According to DFT-PBEsol, SrMg9Al3 (space group C2/m, #12) has a bulk elastic modulus of 42 GPa. At the r²SCAN+rVV10 level, CaScSbTe (space group P63mc, #186) shows a bulk elastic modulus of 53 GPa. At the DFT-PBEsol level, Co3Ni8 (space group C2/m, #12) shows a bulk elastic modulus of 234 GPa. According to DFT (r2SCAN), GdAu (space group Cmcm) has a bulk elastic modulus of 85 GPa. According to r²SCAN+rVV10, PdIn3Sn4 (space group I4/mmm, #139) has a bulk elastic modulus of 62 GPa. According to r²SCAN+rVV10, Rb2BaO2 (space group P-3m1, #164) has a bulk elastic modulus of 23 GPa. At the DFT (r2SCAN) level, Ho2Ta2C3 (space group C2/m, #12) shows a bulk elastic modulus of 167 GPa. According to DFT (r2SCAN), Ta4FeGe (space group P4/nbm) has a bulk elastic modulus of 210 GPa. At the r²SCAN+rVV10 level, HgNb6Te8 (space group P-3, #147) shows a bulk elastic modulus of 71 GPa. According to DFT (r2SCAN), Pd2Ga (space group Pnma, #62) has a bulk elastic modulus of 166 GPa. At the DFT (r2SCAN) level, W3CrB4 (space group Amm2, #38) shows a bulk elastic modulus of 322 GPa. At the DFT (r2SCAN) level, delafossite CoPtO2 shows a bulk elastic modulus of 264 GPa. According to DFT-PBEsol, Sc3Fe2Si3 (space group Cmcm, #63) has a bulk elastic modulus of 135 GPa. According to DFT (r2SCAN), Ag2MgGeO4 (space group Pc, #7) has a bulk elastic modulus of 97 GPa. At the DFT (r2SCAN) level, Cu2HgO4 (space group I41/a, #88) shows a bulk elastic modulus of 142 GPa. According to DFT (r2SCAN), CaRhBi2 (space group P4/nmm) has a bulk elastic modulus of 51 GPa. According to DFT (r2SCAN), PaAs2 (space group P4/nmm, #129) has a bulk elastic modulus of 115 GPa. According to DFT (r2SCAN), YAl2Si2 (space group P-3m1) has a bulk elastic modulus of 83 GPa. According to DFT (r2SCAN), triclinic Gd2Si2O7 has a bulk elastic modulus of 136 GPa. At the DFT-PBEsol level, Sc4NiPt2 (space group I4/mmm) shows a bulk elastic modulus of 111 GPa. According to DFT (r2SCAN), Al8SbAs7 (space group F-43m) has a bulk elastic modulus of 72 GPa. According to DFT (r2SCAN), SrLaNiRuO6 (space group Pc) has a bulk elastic modulus of 162 GPa. According to DFT (r2SCAN), Pd5InTe (space group P4/mmm, #123) has a bulk elastic modulus of 138 GPa. At the DFT (r2SCAN) level, Th2Hg3Sn3 (space group Pmmm, #47) shows a bulk elastic modulus of 76 GPa. At the DFT (r2SCAN) level, Mo3Mn3B8 (space group Pmm2, #25) shows a bulk elastic modulus of 266 GPa. At the DFT (r2SCAN) level, Cu2Ag3 (space group P4/nmm, #129) shows a bulk elastic modulus of 118 GPa. According to DFT (LDA), AsTeS3 (space group P21/m, #11) has a bulk elastic modulus of 40 GPa. At the r²SCAN+D4 level, HgP4 (space group P-3m1, #164) shows a bulk elastic modulus of 33 GPa. At the DFT (r2SCAN) level, KAu3In4 (space group P4/mmm, #123) shows a bulk elastic modulus of 54 GPa. At the DFT (r2SCAN) level, LiMgGe (space group F-43m) shows a bulk elastic modulus of 41 GPa. At the DFT (r2SCAN) level, DyMoO4Br (space group P-1) shows a bulk elastic modulus of 39 GPa. At the DFT (r2SCAN) level, CsCu3TiSe4 (space group P2, #3) shows a bulk elastic modulus of 22 GPa.